DFT (r2SCAN) gives CrFeRh (space group I4mm) an electrons per atom (filled shells, Cr 3d) of 5.0, a band centre from the Fermi level (filled shells, Cr 3d) of -2.31 eV, an electrons per atom (filled shells, Fe 3d) of 6.5, a band centre from the Fermi level (filled shells, Fe 3d) of -3.76 eV, an electrons per atom (filled shells, Rh 4d) of 8.4 and a band centre from the Fermi level (filled shells, Rh 4d) of -2.97 eV. r2SCAN+rVV10 gives CsCuPSe3 (space group P2_1/c) a computed least direct gap of 1.68 eV. DFT (r2SCAN) gives Mg3RhGa2 (space group Immm) an absorption of a small sphere in water (400 to 700 nm) of 19 μm²/μm³ and an absorption of a small sphere in water (700 to 1350 nm) of 5.1 μm²/μm³. r2SCAN+U shifted to the HSE06 gap predicts that La3VO6 (space group Cmc2_1) has a refractive index at long wavelengths of 2.00, an electronic permittivity of 3.99, a refractive index at 589 nm of 2.05, a birefringence at long wavelengths of 0.033, a birefringence at 589 nm of 0.040 and an onset of direct absorption at 1 per μm of 2.85 eV.